Computed values

DFT-r2SCAN gives a Zr vacancy defect (Vac_Zr) in monoclinic HfZrO4 (space group #7) (net spin 1 μB at charge -3 and 0 μB at charge -4, in a metastable form at charge -4) (remark: one charge is never the lowest (negative U); such barriers missed their lab check, and real ones can be far lower) a ΔEb for electron capture, q = -3 (classical, from potential energy curves along the configuration coordinate) of 0.56 eV and a Marcus-theory energy barrier to electron capture, initial charge -3 of 1.03 eV.

r2SCAN+rVV10 predicts that a free-standing (110) film of 12 cation layers cut from cubic (Fm-3m) ZrO2 (bare, held to its symmetry) (remark: not checked against measurements; keeps its phase only while its symmetry is held) has a cation sublattice layer spacing L1–L2 (L1 at the surface, both faces averaged) of 1.375 angstrom, a cation sublattice layer spacing L2–L3 (L1 at the surface, both faces averaged) of 2.081 angstrom, a cation sublattice layer spacing L3–L4 (L1 at the surface, both faces averaged) of 1.653 angstrom, a cation sublattice layer spacing L4–L5 (L1 at the surface, both faces averaged) of 1.889 angstrom, a cation sublattice layer spacing L5–L6 (L1 at the surface, both faces averaged) of 1.736 angstrom and a cation sublattice layer spacing L6–L7 (L1 at the surface, both faces averaged) of 1.849 angstrom.